## hafnium niobium chromium nitride Hf2Nb2CrN5 (space group No. 139), under biaxial strain of -1.2% in the (001) plane
GGA-PBEsol results
volume: 10.4 Å3/atom

## Sr2MnO3Cl (space group No. 129), spin-polarized, FM
LDA results
near-Fermi-level density of states (DOS, window half-width ≈ 0.4 eV): 0.187 states/eV per atom
spin polarisation near the Fermi level: 80.19 %
largest on-site spin moment: 3.059 μB

## intermetallic Mn2Fe3PtNi4 (space group No. 99)
MACE-MPA-0 (machine-learned potential) results
volume: 12.4 Å3/atom

## lithium niobium oxide Li5NbO5 (space group No. 12)
GGA-PBE results
density ρ: 3.169 g/cm3
mean distance to the closest neighbouring atom: 1.972 Å
a: 9.770 Å
length of lattice vector b: 4.033 Å
cell length c: 5.832 Å
conventional unit-cell parameter β: 108.8 deg